r²SCAN+rVV10 gives the etch step (*C)3CF + HF(g) → (*C)2CF2 + *CH (HF breaking the C-C back bond) on F-terminated diamond(111), one F per top-layer C atom (0.88 nm² cell) a final-state length of the newly formed C–F bond of 1.32 Å and a final-state length of the newly formed C–H bond of 1.03 Å.